DFT results

At the PBEsol level, SnGeSi2O8 in Imm2 (at 5 GPa) shows a cell parameter a of 6.112 Å, a lattice parameter b of 6.258 Å, a unit-cell parameter c of 5.739 Å, a mass density of 5.681 g/cm³ and a mean nearest-neighbour distance of 1.798 Å.